{"compound": "triclinic CoAs₂", "space_group": "P-1", "system": "neutral Co-site vacancy (V_Co), 36-atom supercell, Co-rich conditions", "method": "DFT-PBEsol", "E_f [eV]": 3.0}
{"compound": "trigonal Ti₃CN₂", "space_group": "P-3m1", "system": "neutral N-site vacancy (V_N), 24-atom cell, μ_i = μ_i(pure element)", "method": "DFT-PBE", "E_f [eV]": 2.6}